We ran PBEsol on the (100) surface of Ni2GaSb in Pmn21 (3.7 Å film) and found that its DOS near E_F (about ±0.2 eV) is 0.705 states/eV per atom.
We ran PET-OMat-S (machine-learned potential) on Si2GeC in P-4m2 and found that its atomic volume is 15.3 Å³ per atom.
We ran r2SCAN on the (111) surface of L12 AuCu3 in Pm-3m (6.4 Å film) and found that its specific surface energy is 1.35 J/m^2.
When V(Ti)⁰ in rutile TiO2 (48-atom host supercell) is calculated with PBE (remark: doubtful), the total spin magnetic moment of the cell is 2.034 μB and the largest local magnetic moment (spin contribution) is 0.824 μB.
When NbWTe4 in Cm is calculated with rev-vdW-DF2 (remark: doubtful: it includes the strain energy of another functional's geometry), the formation enthalpy is -0.15 eV atom⁻¹.
When the (10-10) surface plane of wurtzite MgTe in P6_3mc (slab thickness = 15.8 Å) is calculated with r2SCAN, the VBM depth below vacuum is 6.07 eV.
When the (110) surface of ZrTiGe2Si2 in F222 (4.3 Å film) is calculated with LDA, the WF is 4.50 eV.
We ran r2SCAN on the (111) surface plane of antifluorite K2S (slab thickness = 17.2 Å) and found that its mean NN distance is 3.204 Å, its slab thickness d between the centres of the outermost atoms is 14.96 Å and its separation of the closest pair of atoms is 3.199 Å.
When InVC2 in P6_3mc is calculated with PBEsol, the lowest zone-center optical phonon frequency (negative if imaginary) is 51.43 cm^-1 and the mean clamped-ion dielectric constant is 17.22.
When the (001) surface plane of ZrOSe in P2_13 (slab thickness = 5.8 Å) is calculated with PBEsol, the conduction band minimum below the vacuum level is 3.45 eV.
We ran r2SCAN on the (10-10) surface plane of Pb2SSe in R-3m (slab thickness = 6.1 Å) and found that its VBM depth below vacuum is 4.38 eV.
We ran r2SCAN+rVV10 on an atomically thin sheet of NbWS2Se2 in Pm (2-layer) and found that its WF is 5.73 eV.